Calculated properties

| crystal | space group | theory | birefringence | refractive index | measured |
|---|---|---|---|---|---|
| monoclinic GePdS3 | C2/m | r2SCAN, of the electrons alone, at long wavelengths | 0.710 | 2.678 | - |
| monoclinic AlI3Li2Te | Cm | r2SCAN, of the electrons alone, at long wavelengths | 0.104 | 1.985 | - |
| orthorhombic CFLaN2 | Cmcm | HSE06, of the electrons alone, at long wavelengths | 0.351 | 1.957 | - |
| rhombohedral BiCuO2 | R-3m | HSE06, of the electrons alone, at long wavelengths | 0.283 | 2.311 | - |
| LiPO3 | Ama2 | r2SCAN, of the electrons alone, at long wavelengths | 0.040 | 1.449 | - |
| triclinic BeBiF7Hg2 | P-1 | HSE06, of the electrons alone, at long wavelengths | 0.252 | 1.702 | - |
| cubic CaCl3Cs | - | r2SCAN, of the electrons alone, at long wavelengths | 0.000 | 1.632 | refractive index 1.603 (at 589 nm) |
| tetragonal CdS4SiSn | I-4 | r2SCAN, of the electrons alone, at long wavelengths | 0.063 | 2.852 | - |